Simulation summary

Ge(100)-(2×1), with one SH and one H on each dimer, and every SH on the same side of the row, band of the Hf-Cl stretch of Cl bonded to Hf (the lower in wavenumber of 2 such; one mode per cell) at the reacting site after the step S-H* + HfCl4 → S-HfCl3* + HCl, 1.3 nm² cell / DFT (PBEsol) (remark: the product may have lower forms) / harmonic frequency 315 1/cm
monoclinic HfO2 (P21/c), Ca on Hf's site next to interstitial F, net spin 1 μB at charge -2 and 0 μB at charge -3, in a metastable form at charge -3 / r2SCAN meta-GGA (remark: one charge is never the lowest (negative U); such energies were too low in their lab check) / vertical emission energy for radiative capture of an electron by the defect in charge state -2 1.32 eV